{"compound": "antiperovskite Mg3AsN", "space_group": "Pm-3m", "system": "electrons", "method": "r2SCAN + spin-orbit coupling", "Seebeck coefficient at 900 K (doping 1e+18 per cm³) [μV/K]": -650, "Seebeck coefficient at 900 K (doping 1e+19 per cm³) [μV/K]": -452, "Seebeck coefficient at 900 K (doping 1e+20 per cm³) [μV/K]": -260, "Seebeck coefficient at 900 K (doping 1e+21 per cm³) [μV/K]": -101}